monoclinic ZrWO5 in Pm | HSE06@PBE | theoretical smallest valence-to-conduction band gap at the same k-point: 2.527 eV
CuPt-ordered InGaSb2 | PBE+D3(BJ) (remark: without LO-TO splitting) | highest-frequency Γ mode without LO–TO splitting: 208 1/cm
TlGaS2 in P-6m2 | PBE+D3(BJ) (remark: doubtful: the gap is so narrow that the bands may be inverted) | effective mass of electrons: 0.08 m₀
PtNi3Ge2Si2 in Pm, +0.75% biaxial strain in the (001) plane | DFT (PBE) | volume per atom: 14 A^3/atom